Relaxed structures from a DFT study of Zn on Al's site near the interface of amorphous Al2O3 on amorphous InGa3Zn2O8

They can include metastable forms and reference structures, such as a clean host or a free molecule. Learned potentials proposed many of the starting structures, and made any amorphous part.

A periodic cell (Al51Ga30In10O158Zn21, charge -1), relaxed in r2SCAN:
270
Lattice="11 0 0 0 11 0 0 0 25.3497" pbc="T T T"
O 8.04 9.535 0.126
Ga 8.329 4.085 0.21
O 0.324 9.942 0.293
In 2.474 3.879 0.439
Zn 7.586 0.342 0.721
Zn 3.606 0.74 0.691
Ga 5.475 5.167 0.917
O 5.416 7.145 0.891
Ga 9.623 9.147 0.95
Ga 3.413 7.294 1.034
O 8.973 5.566 1.183
O 1.518 7.756 1.244
O 5.6 3.089 1.27
O 3.604 5.41 1.27
In 0.002 6.221 1.278
O 8.876 2.93 1.591
O 0.291 1.042 1.74
O 2.874 2.279 1.71
Zn 10.815 2.913 1.681
O 3.308 10.176 1.752
Zn 1.482 9.705 1.909
O 6.277 0.302 2.183
O 8.993 10.55 2.24
O 0.712 4.472 2.365
O 9.885 7.845 2.36
Ga 6.003 2.031 2.638
O 6.016 5.429 2.778
Zn 8.325 6.482 2.784
O 3.846 7.872 2.827
O 7.197 8.015 3.026
Ga 5.57 7.233 3.127
Ga 10.324 0.39 3.17
Zn 8.519 3.776 3.233
Ga 2.793 2.002 3.485
Ga 3.857 9.867 3.467
In 7.285 10 3.497
O 0.419 9.854 3.618
O 4.619 2.512 3.901
Zn 4.744 4.548 3.86
O 0.962 6.728 3.922
O 7.255 2.426 3.959
Ga 10.745 8.101 3.978
Ga 1.249 4.819 4.09
O 2.862 0.343 4.175
O 10.028 1.813 4.327
O 8.691 5.286 4.321
Zn 2.816 7.134 4.379
O 5.414 9.847 4.449
O 1.729 2.941 4.615
O 3.101 5.187 4.696
O 8.592 10.674 5.014
O 5.158 7.227 5.074
O 2.945 8.913 5.107
Ga 8.325 1.533 5.217
Zn 1.611 10.342 5.162
Ga 5.487 2.463 5.573
O 5.903 4.265 5.621
O 10.068 8.026 5.659
Zn 10.733 2.903 5.841
O 0.525 4.707 5.85
Ga 4.646 8.843 5.952
O 6.681 1.217 6.202
In 7.811 5.002 6.223
Zn 4.828 5.883 6.351
O 8.782 2.888 6.502
In 2.458 3.871 6.525
Zn 10.752 6.337 6.594
In 9.138 9.579 6.726
O 0.572 10.304 6.734
O 4.046 2.425 6.757
O 4.552 10.437 7.016
O 7.106 9.169 7.256
Ga 6.323 10.817 7.378
O 0.968 2.459 7.453
O 9.191 5.768 7.505
O 1.353 7.038 7.487
O 6.32 6.027 7.63
Zn 1.557 0.61 7.728
O 3.684 5.096 7.728
O 4.241 8.032 7.776
Ga 0.88 8.735 7.776
O 8.877 0.261 8.113
Ga 4.451 1.896 8.46
In 8.026 2.213 8.451
O 10.14 8.831 8.485
O 6.123 1.133 8.742
Zn 2.911 6.704 8.694
Ga 3.879 9.757 8.676
In 6.192 7.818 8.779
O 3.142 0.722 8.899
Ga 5.426 4.827 8.888
O 2.056 9.482 8.932
O 7.112 3.993 9.043
Ga 0.365 2.726 9.21
Zn 8.773 5.118 9.249
O 9.643 3.215 9.537
O 4.502 3.288 9.656
O 5.468 9.661 9.688
O 0.246 0.882 9.763
O 1.612 3.948 9.823
Ga 9.588 10.944 9.821
O 4.86 6.286 9.948
Ga 9.521 7.89 9.919
O 7.794 7.312 9.986
Zn 1.9 0.01 10.348
O 10.066 6.214 10.398
Zn 6.296 0.212 10.58
O 8.199 0.992 10.598
O 2.128 6.908 10.63
Ga 3.087 3.337 10.812
O 9.808 9.464 10.994
In 0.759 5.384 11.19
O 2.988 9.806 11.342
O 2.461 1.743 11.507
In 9.156 2.592 11.661
Zn 7.856 6.299 11.725
Ga 4.435 6.355 11.741
Ga 2.202 8.283 11.887
O 3.532 4.663 12.038
O 5.307 1.027 12.057
O 0.011 3.514 12.06
O 8.205 4.447 12.127
O 6.083 6.888 12.396
Zn 3.653 0.19 12.515
O 10.281 1.055 12.806
Ga 1.054 1.56 12.751
Ga 9.862 9.1 12.839
O 3.504 7.461 12.964
O 8.513 7.826 12.967
O 0.641 8.326 12.996
O 0.665 5.64 13.298
Ga 6.185 1.87 13.389
O 1.941 0.066 13.488
Ga 6.746 8.236 13.508
O 8.027 2.109 13.618
O 5.989 3.681 13.665
Al 0.16 4.052 13.829
Zn 4.104 4.121 13.76
Al 7.838 4.083 13.816
O 6.592 10.033 13.756
O 1.378 2.78 14.041
Al 0.721 7.061 14.276
O 9.734 10.021 14.426
Ga 9.461 0.941 14.564
O 9.548 4.005 14.578
O 7.515 5.607 14.765
Al 3.759 7.496 14.787
O 4.216 5.7 15.007
O 5.537 1.364 15.108
O 5.773 7.616 15.063
O 3.371 9.296 15.069
Al 2.01 10.477 15.115
O 2.115 6.813 15.271
O 10.356 7.288 15.332
Al 6.504 10.849 15.288
O 3.324 3.427 15.513
Al 5.898 5.787 15.595
Al 8.786 6.503 15.713
Al 1.519 2.498 15.816
O 8.101 0.362 15.896
O 10.578 1.895 15.881
O 0.849 4.291 15.877
Al 2.555 5.131 15.854
Al 9.977 9.005 15.934
O 2.345 0.935 16.045
O 0.702 9.671 16.046
O 8.292 8.233 16.062
Al 4.835 2.698 16.161
Al 9.881 3.574 16.368
O 5.87 4.128 16.464
O 5.758 9.815 16.478
Al 6.614 8.228 16.699
Al 4.095 9.363 16.694
O 8.177 2.865 16.933
O 9.054 5.186 16.899
O 4.123 7.658 17.021
O 6.757 6.39 17.131
Al 7.399 4.416 17.332
Al 8.075 1.206 17.458
O 2.658 5.306 17.602
O 4.402 1.948 17.658
O 2.984 10.181 17.674
O 1.642 2.576 17.76
Al 1.208 9.633 17.779
Al 2.778 1.021 17.917
Al 2.935 6.983 18.132
O 10.273 9.133 18.133
O 10.409 3.472 18.192
O 1.473 7.955 18.193
O 6.638 0.615 18.291
Al 1.272 4.342 18.337
O 6.928 8.57 18.419
O 9.441 0.803 18.512
Al 0.014 1.809 18.539
O 1.007 0.236 18.569
O 0.198 5.737 18.574
Al 7.331 6.857 18.88
Al 10.838 7.444 18.948
O 7.61 4.788 19.045
Al 9.547 5.066 18.974
O 9.073 6.881 19.068
Al 5.235 1.567 19.21
Al 6.503 10.108 19.351
Al 9.519 10.227 19.391
O 3.517 0.914 19.662
O 3.496 6.837 19.783
O 4.939 9.344 19.823
O 5.974 6.425 19.948
O 6.052 2.938 20.09
O 1.95 4.268 20.063
O 0.582 1.922 20.24
O 8.02 9.958 20.283
Al 1.09 0.172 20.473
Al 6.218 4.707 20.459
O 5.871 0.506 20.594
Al 4.95 7.761 20.644
O 2.192 9.739 20.555
O 9.866 4.719 20.694
O 0.294 7.506 20.659
Al 3.86 10.463 20.714
Al 3.009 5.504 20.817
O 10.533 10.369 20.782
Al 1.397 3.052 21.264
O 4.457 4.638 21.344
Al 6.647 1.873 21.485
Al 0.152 5.833 21.542
Al 1.821 8.167 21.542
O 6.569 8.1 21.761
O 7.262 5.071 21.907
O 1.905 6.28 21.937
O 3.701 8.255 21.895
O 8.303 2.392 22.005
Al 7.707 9.464 21.981
O 2.802 2.515 22.247
Al 8.896 4.34 22.191
O 1.15 0.434 22.253
O 0.534 4.027 22.41
O 4.017 0.001 22.458
Al 10.741 10.214 22.606
Al 4.24 3.49 22.695
O 9.254 9.059 22.725
O 7.173 0.037 22.828
O 5.701 2.513 22.833
O 9.905 6.081 22.759
Al 6.673 6.53 22.812
O 0.938 8.868 23.04
Al 2.601 0.899 23.05
O 5.066 6.441 23.379
Al 8.502 1.326 23.457
Al 4.262 7.958 23.538
Al 9.386 7.496 23.611
Al 5.445 10.863 23.569
O 10.058 0.509 23.839
O 9.301 3.873 23.949
O 7.758 7.085 24.039
Al 0.066 4.028 24.077
O 5.379 9.214 24.088
O 4.076 3.565 24.441
O 2.156 0.632 24.696
O 2.918 7.978 24.66
O 7.577 1.866 24.85
Al 5.801 2.682 24.804
Al 1.143 8.416 24.801
O 5.127 0.958 24.886
O 6.628 4.464 24.937
O 0.961 5.201 25.023
O 10.415 7.724 25.023
O 0.517 2.645 25.086
Al 0.446 0.801 25.234
Zn 6.666 8.22 25.262

A periodic cell (Al51Ga30In10O158Zn21, charge -1), relaxed in r2SCAN:
270
Lattice="11 0 0 0 11 0 0 0 25.3497" pbc="T T T"
O 8.019 9.543 0.105
Ga 8.329 3.903 0.225
O 0.312 9.904 0.281
In 2.464 3.847 0.432
Zn 7.585 0.348 0.712
Zn 3.613 0.668 0.671
O 5.426 7.105 0.901
Ga 9.604 9.118 0.914
Ga 5.458 5.148 0.989
Ga 3.398 7.263 1.015
O 5.747 3.154 1.215
O 8.926 5.437 1.196
In 10.949 6.182 1.236
O 1.488 7.706 1.216
O 3.591 5.374 1.271
O 8.91 2.812 1.631
O 2.965 2.258 1.688
Zn 10.854 2.867 1.707
O 3.289 10.127 1.743
O 0.329 0.998 1.753
Zn 1.459 9.652 1.897
O 6.284 0.347 2.175
O 8.992 10.528 2.219
O 9.854 7.798 2.327
O 0.707 4.457 2.351
Ga 6.022 2.075 2.632
O 6.004 5.425 2.82
Zn 8.286 6.44 2.769
O 3.821 7.832 2.818
O 7.191 8.004 3.018
Ga 5.556 7.241 3.145
Ga 10.316 0.361 3.169
Zn 8.594 3.741 3.247
Ga 2.806 1.992 3.465
Ga 3.831 9.846 3.463
In 7.276 9.998 3.474
O 0.401 9.812 3.608
O 4.632 2.525 3.881
Zn 4.738 4.57 3.932
O 0.94 6.71 3.922
O 7.26 2.45 3.967
Ga 10.704 8.066 3.958
Ga 1.239 4.806 4.082
O 2.849 0.333 4.157
O 10.027 1.802 4.32
O 8.699 5.269 4.317
Zn 2.785 7.131 4.386
O 5.404 9.822 4.413
O 1.74 2.939 4.583
O 3.082 5.194 4.717
O 8.597 10.662 4.988
O 5.156 7.222 5.084
O 2.943 8.912 5.097
Zn 1.593 10.332 5.148
Ga 8.318 1.518 5.214
Ga 5.488 2.452 5.57
O 5.894 4.259 5.649
O 10.032 8.001 5.641
O 0.514 4.685 5.842
Zn 10.721 2.886 5.854
Ga 4.648 8.844 5.949
O 6.667 1.183 6.17
In 7.807 4.99 6.222
Zn 4.817 5.902 6.386
O 8.772 2.867 6.504
In 2.451 3.868 6.524
Zn 10.745 6.325 6.582
O 4.039 2.423 6.742
In 9.129 9.568 6.716
O 0.546 10.289 6.714
O 4.552 10.434 7.002
O 7.095 9.16 7.239
Ga 6.322 10.812 7.39
O 0.967 2.45 7.45
O 9.192 5.742 7.5
O 1.349 7.033 7.468
O 6.32 6.026 7.644
Zn 1.522 0.584 7.748
O 3.671 5.095 7.74
O 4.231 8.03 7.779
Ga 0.866 8.725 7.769
O 8.857 0.247 8.113
Ga 4.441 1.906 8.452
In 8.031 2.215 8.47
O 10.129 8.818 8.477
O 6.12 1.151 8.727
Zn 2.895 6.7 8.705
Ga 3.869 9.765 8.665
In 6.186 7.822 8.786
O 3.143 0.722 8.89
Ga 5.429 4.83 8.909
O 2.039 9.505 8.904
O 7.115 3.995 9.058
Ga 0.369 2.731 9.21
Zn 8.772 5.122 9.257
O 9.649 3.218 9.542
O 0.248 0.875 9.736
O 4.496 3.289 9.657
O 5.475 9.684 9.659
O 1.609 3.952 9.83
Ga 9.584 10.947 9.821
Ga 9.516 7.898 9.929
O 4.861 6.292 9.962
O 7.788 7.323 9.993
Zn 1.908 0.024 10.354
O 10.059 6.219 10.398
Zn 6.293 0.23 10.574
O 8.201 1.008 10.592
O 2.107 6.917 10.623
Ga 3.084 3.342 10.821
O 9.806 9.473 10.997
In 0.747 5.387 11.201
O 2.997 9.801 11.322
O 2.455 1.741 11.502
In 9.161 2.599 11.679
Zn 7.862 6.309 11.738
Ga 4.45 6.362 11.762
Ga 2.204 8.285 11.89
O 3.541 4.669 12.041
O 5.313 1.028 12.06
O 0.004 3.528 12.078
O 8.2 4.456 12.136
O 6.094 6.897 12.414
Zn 3.667 0.174 12.516
O 10.289 1.043 12.809
Ga 1.062 1.546 12.764
Ga 9.867 9.116 12.854
O 3.51 7.474 12.97
O 8.522 7.836 12.975
O 0.643 8.338 12.996
O 0.667 5.655 13.302
Ga 6.193 1.863 13.401
O 1.963 0.054 13.488
Ga 6.759 8.239 13.538
O 8.037 2.11 13.623
O 5.995 3.674 13.674
Zn 4.115 4.129 13.766
Al 7.835 4.094 13.828
O 6.595 10.038 13.771
Al 0.172 4.067 13.858
O 1.39 2.781 14.03
Al 0.727 7.077 14.281
O 9.726 10.023 14.45
Ga 9.459 0.94 14.579
O 9.543 4.023 14.59
O 7.514 5.615 14.785
Al 3.773 7.516 14.809
O 4.224 5.713 15.005
O 5.537 1.362 15.115
O 5.79 7.622 15.089
O 3.415 9.318 15.084
Al 2.045 10.483 15.127
O 2.123 6.834 15.27
O 10.364 7.292 15.343
Al 6.504 10.845 15.308
O 3.331 3.44 15.51
Al 5.897 5.801 15.621
Al 8.798 6.503 15.723
Al 1.527 2.519 15.806
O 0.86 4.311 15.835
Al 2.562 5.149 15.847
O 8.092 0.379 15.912
O 10.577 1.914 15.873
O 2.349 0.961 16.034
Al 9.989 9.007 15.967
O 0.725 9.668 16.029
O 8.3 8.224 16.088
Al 4.838 2.705 16.161
Al 9.853 3.57 16.375
O 5.865 4.137 16.475
O 5.785 9.809 16.512
Al 6.636 8.224 16.747
Al 4.12 9.369 16.733
O 9.046 5.191 16.923
O 8.159 2.878 16.958
O 4.115 7.655 17.009
O 6.741 6.385 17.176
Al 7.38 4.433 17.368
Al 8.048 1.215 17.481
O 2.657 5.313 17.594
O 2.972 10.211 17.643
O 4.408 1.959 17.658
O 1.644 2.591 17.75
Al 1.222 9.643 17.761
Al 2.78 1.042 17.908
Al 2.944 6.987 18.141
O 10.273 9.141 18.085
O 10.419 3.487 18.18
O 1.486 7.973 18.21
O 6.628 0.617 18.335
Al 1.286 4.352 18.345
O 9.46 0.832 18.476
Al 0.022 1.819 18.52
O 6.942 8.553 18.473
O 1.001 0.237 18.561
O 0.213 5.749 18.569
Al 9.557 5.079 18.949
Al 7.339 6.848 18.944
Al 10.848 7.455 18.945
O 7.61 4.8 19.084
O 9.09 6.889 19.073
Al 5.237 1.571 19.214
Al 9.546 10.264 19.346
Al 6.471 10.065 19.422
O 4.804 9.365 19.644
O 3.485 0.962 19.659
O 3.538 6.811 19.769
O 6.065 2.921 20.13
O 1.965 4.262 20.066
O 6.039 6.447 20.085
O 0.573 1.917 20.229
O 8.064 10.106 20.245
Al 1.095 0.169 20.466
Al 6.229 4.71 20.546
O 5.796 0.475 20.619
Al 4.99 7.845 20.645
O 2.206 9.755 20.579
O 9.877 4.719 20.667
O 0.297 7.514 20.659
Al 3.879 10.5 20.673
Al 3.028 5.51 20.821
O 10.553 10.336 20.755
Al 1.387 3.046 21.249
O 4.453 4.613 21.375
Al 6.658 1.822 21.503
Al 0.138 5.848 21.526
Al 1.833 8.166 21.54
O 6.352 8.606 21.568
O 1.886 6.25 21.93
O 3.684 8.188 21.897
Al 7.703 9.576 21.921
O 8.342 2.359 21.983
O 7.265 4.892 22.041
Al 8.959 4.25 22.156
O 1.107 0.43 22.257
O 2.769 2.486 22.256
O 0.478 3.973 22.4
O 3.996 10.979 22.459
Al 10.725 10.189 22.585
Al 4.208 3.434 22.679
O 9.211 9.061 22.702
O 7.177 0.127 22.838
O 5.699 2.499 22.842
O 9.896 6.049 22.757
Al 2.571 0.856 23.04
O 0.923 8.852 23.032
Al 8.524 1.354 23.464
Al 6.649 5.786 23.48
O 5.053 6.359 23.456
Al 4.29 7.901 23.519
Al 5.435 10.804 23.538
Al 9.316 7.474 23.558
O 10.047 0.497 23.864
O 9.307 3.813 23.956
O 7.708 7.039 24.037
Al 0.068 3.991 24.076
O 5.336 9.188 24.136
O 4.083 3.513 24.439
O 2.916 7.928 24.64
O 2.156 0.599 24.695
Al 5.758 2.618 24.762
O 6.65 4.556 24.847
Al 1.128 8.368 24.776
O 5.161 0.902 24.888
O 7.586 1.947 24.859
O 0.959 5.173 25.007
O 10.364 7.698 24.986
O 0.532 2.616 25.101
Al 0.448 0.761 25.236
Zn 6.647 8.221 25.234

A periodic cell (Al51Ga30In10O158Zn21, net moment 1 μB), relaxed in r2SCAN:
270
Lattice="11 0 0 0 11 0 0 0 25.3497" pbc="T T T"
O 8.043 9.582 0.097
Ga 8.342 3.869 0.222
O 0.315 9.905 0.288
In 2.433 3.812 0.444
O 5.345 6.954 0.455
Zn 7.639 0.386 0.746
Zn 3.618 0.649 0.679
Ga 9.613 9.122 0.917
Ga 5.404 5.067 0.97
Ga 3.33 7.2 1.007
O 5.752 3.15 1.228
O 8.928 5.411 1.184
In 10.938 6.17 1.25
O 1.47 7.7 1.241
O 3.551 5.334 1.321
O 8.903 2.788 1.642
O 2.971 2.237 1.695
Zn 10.844 2.849 1.728
O 0.335 0.987 1.767
O 3.287 10.107 1.754
Zn 1.452 9.666 1.911
O 6.283 0.342 2.173
O 9.003 10.54 2.218
O 9.822 7.801 2.326
O 0.698 4.44 2.353
Ga 6.025 2.064 2.646
Zn 8.243 6.446 2.707
O 3.921 7.772 2.741
O 5.954 5.512 2.758
O 7.113 8.03 2.788
Ga 10.319 0.362 3.198
Zn 8.591 3.755 3.245
Ga 5.584 7.267 3.376
In 7.291 9.987 3.448
Ga 2.811 1.984 3.474
Ga 3.859 9.859 3.459
O 0.399 9.805 3.618
O 4.633 2.535 3.873
Zn 4.72 4.57 3.882
O 0.903 6.699 3.886
O 7.266 2.461 3.958
Ga 10.675 8.063 3.958
Ga 1.237 4.792 4.083
O 2.883 0.33 4.18
O 10.023 1.807 4.34
O 8.626 5.309 4.286
Zn 2.743 7.132 4.277
O 5.433 9.719 4.389
O 1.76 2.948 4.588
O 3.083 5.231 4.692
O 2.975 8.878 5.023
O 8.598 10.655 4.968
Ga 8.297 1.513 5.213
O 5.24 7.21 5.196
Zn 1.617 10.308 5.15
Ga 5.472 2.464 5.574
O 5.87 4.275 5.604
O 9.985 7.99 5.63
O 0.49 4.684 5.829
Zn 10.674 2.897 5.891
Ga 4.63 8.83 5.987
O 6.63 1.155 6.122
In 7.775 5.007 6.215
Zn 4.766 5.842 6.413
O 8.726 2.871 6.504
In 2.416 3.858 6.54
Zn 10.725 6.327 6.588
O 4.032 2.441 6.746
In 9.104 9.566 6.715
O 0.548 10.276 6.697
O 4.52 10.434 6.988
O 7.064 9.16 7.224
Ga 6.294 10.815 7.386
O 0.942 2.449 7.453
O 9.171 5.732 7.49
O 1.328 7.043 7.453
O 6.287 6 7.658
Zn 1.489 0.576 7.764
O 3.61 5.088 7.756
O 4.201 8.035 7.79
Ga 0.844 8.728 7.782
O 8.847 0.252 8.1
Ga 4.426 1.918 8.456
In 8.026 2.22 8.49
O 10.105 8.823 8.474
O 6.109 1.166 8.706
Zn 2.861 6.696 8.713
Ga 3.847 9.779 8.676
In 6.165 7.818 8.787
O 3.132 0.728 8.888
O 2.015 9.522 8.906
Ga 5.439 4.827 8.956
O 7.117 3.996 9.103
Ga 0.364 2.736 9.224
Zn 8.765 5.131 9.261
O 9.646 3.225 9.544
O 5.473 9.703 9.633
O 0.242 0.875 9.724
O 4.49 3.295 9.666
O 1.603 3.961 9.83
Ga 9.575 10.949 9.812
Ga 9.498 7.907 9.936
O 4.85 6.298 9.972
O 7.773 7.321 9.986
Zn 1.902 0.038 10.367
O 10.052 6.228 10.387
Zn 6.285 0.241 10.568
O 8.193 1.018 10.577
O 2.086 6.929 10.616
Ga 3.074 3.353 10.829
O 9.796 9.481 10.994
In 0.735 5.396 11.203
O 3.001 9.805 11.313
O 2.445 1.749 11.5
In 9.152 2.607 11.682
Zn 7.854 6.314 11.743
Ga 4.447 6.367 11.774
Ga 2.198 8.294 11.885
O 3.534 4.678 12.046
O 5.309 1.035 12.056
O 0 3.533 12.075
O 8.2 4.465 12.143
O 6.09 6.907 12.419
Zn 3.666 0.177 12.516
O 10.282 1.051 12.806
Ga 1.056 1.556 12.767
Ga 9.863 9.125 12.853
O 3.5 7.48 12.969
O 8.518 7.846 12.969
O 0.639 8.346 12.994
O 0.663 5.661 13.303
Ga 6.187 1.873 13.398
O 1.958 0.061 13.481
Ga 6.758 8.251 13.539
O 8.032 2.118 13.622
O 5.99 3.684 13.676
Zn 4.108 4.134 13.771
Al 7.833 4.1 13.834
O 6.59 10.048 13.771
Al 0.165 4.073 13.854
O 1.384 2.79 14.034
Al 0.724 7.084 14.28
O 9.726 10.032 14.448
Ga 9.457 0.949 14.578
O 9.542 4.03 14.594
O 7.512 5.62 14.794
Al 3.765 7.519 14.805
O 4.22 5.72 15.008
O 5.533 1.372 15.113
O 5.786 7.631 15.09
O 3.404 9.322 15.079
Al 2.033 10.489 15.119
O 2.118 6.838 15.274
O 10.362 7.299 15.343
Al 6.502 10.858 15.307
O 3.324 3.446 15.515
Al 5.893 5.807 15.623
Al 8.798 6.51 15.725
Al 1.523 2.522 15.81
O 8.092 0.388 15.912
O 10.575 1.917 15.878
O 0.853 4.313 15.851
Al 2.556 5.155 15.853
O 2.344 0.96 16.037
Al 9.984 9.014 15.962
O 0.721 9.673 16.032
O 8.297 8.231 16.086
Al 4.836 2.716 16.16
Al 9.867 3.583 16.378
O 5.864 4.145 16.48
O 5.779 9.826 16.514
Al 6.627 8.234 16.736
Al 4.113 9.379 16.72
O 9.054 5.204 16.933
O 8.166 2.893 16.959
O 4.119 7.668 17.017
O 6.741 6.394 17.18
Al 7.382 4.443 17.367
Al 8.061 1.23 17.475
O 2.66 5.321 17.601
O 4.403 1.969 17.657
O 2.981 10.213 17.66
O 1.644 2.591 17.757
Al 1.222 9.646 17.761
Al 2.778 1.046 17.906
Al 2.95 6.995 18.148
O 10.273 9.144 18.096
O 10.422 3.491 18.191
O 1.488 7.979 18.22
O 6.632 0.649 18.332
Al 1.298 4.352 18.355
O 9.456 0.832 18.491
Al 0.022 1.821 18.529
O 6.939 8.572 18.461
O 1.005 0.235 18.572
O 0.227 5.749 18.605
Al 9.561 5.082 18.948
Al 7.343 6.868 18.93
Al 10.85 7.463 18.949
O 7.606 4.804 19.09
O 9.092 6.893 19.073
Al 5.227 1.602 19.212
Al 6.478 10.103 19.378
Al 9.536 10.259 19.356
O 3.485 0.977 19.664
O 4.843 9.377 19.701
O 3.546 6.824 19.78
O 6.025 2.962 20.148
O 2.004 4.253 20.075
O 6.054 6.472 20.09
O 0.582 1.918 20.238
O 8.042 10.077 20.255
Al 1.098 0.165 20.47
Al 6.252 4.741 20.543
O 5.803 0.507 20.616
O 2.229 9.754 20.607
O 9.87 4.724 20.671
O 0.287 7.531 20.668
Al 5.004 7.854 20.671
Al 3.892 10.531 20.676
Al 3.028 5.527 20.833
O 10.548 10.343 20.762
Al 1.399 3.045 21.255
Al 6.647 1.852 21.497
O 4.471 4.701 21.474
Al 0.127 5.857 21.516
Al 1.828 8.162 21.55
O 6.338 8.545 21.697
O 1.869 6.252 21.93
O 3.693 8.129 21.94
Al 7.688 9.56 21.933
O 8.33 2.368 21.983
O 7.266 4.912 22.058
Al 8.966 4.246 22.157
O 1.11 0.429 22.263
O 2.78 2.489 22.275
O 0.479 3.967 22.399
O 4.005 10.974 22.468
Al 10.722 10.194 22.586
Al 4.206 3.444 22.704
O 9.208 9.063 22.708
O 7.178 0.122 22.847
O 9.899 6.046 22.765
O 5.693 2.501 22.852
Al 2.575 0.851 23.047
O 0.916 8.854 23.039
Al 8.522 1.347 23.456
Al 6.702 5.77 23.523
Al 5.447 10.839 23.549
O 5.06 6.391 23.616
Al 9.333 7.479 23.555
Al 4.276 7.983 23.576
O 10.049 0.5 23.868
O 9.312 3.807 23.953
Al 0.072 3.998 24.074
O 7.73 7.042 24.063
O 5.32 9.243 24.205
O 4.101 3.563 24.466
O 2.158 0.601 24.704
O 2.884 7.933 24.656
Al 5.771 2.625 24.762
O 6.661 4.515 24.836
Al 1.107 8.376 24.783
O 5.149 0.931 24.894
O 7.594 1.946 24.86
O 0.961 5.176 25.015
O 10.362 7.698 24.996
O 0.53 2.62 25.111
Al 0.448 0.763 25.24
Zn 6.694 8.277 25.216
